Task: estimate the r2SCAN result for MgHgSe2 [I-42d].
Answer: density 5.712 g/cm³, mean distance to the nearest neighbour 2.599 Å, lattice constant a 6.042 Å, lattice constant c 12.19 Å and mean distance from the Se site to its 4 nearest neighbours 2.625 Å

Q: What does rMS-RPBEl give for hexagonal Ti₂Al [#194]?
A: The calculated band gap is 0.00 eV.

Q: What does HSE06 give for L12 TiIr₃ (-1% biaxial strain in the (111) plane)?
A: The lowest optical phonon at the zone centre (negative if imaginary) is 136.9 cm⁻¹.

Q: What does DD-RSH-CAM give for CsRbLi2Cl4 [Amm2]?
A: The calculated band gap is 8.91 eV.

Q: What does HISS give for Sr2BaAl [P4mm] (on the lattice of Sr2CaAl)?
A: The calculated band gap is 0.00 eV.

Q: What does PBEsol give for tetragonal Mg₃Y₂Sc [#123]?
A: The lattice constant a is 3.686 Å, the lattice constant c is 11.16 Å, the density is 3.240 g/cm³ and the mean distance to the nearest neighbour is 3.176 Å.

Task: estimate the r2SCAN result for RbAuS2 [Pmmm].
Answer: volume 28.2 Å³ per atom

Q: What does HSE06 give for tetragonal HfRuVSi₂ [#119]?
A: The net magnetic moment is 0.36 μB per atom.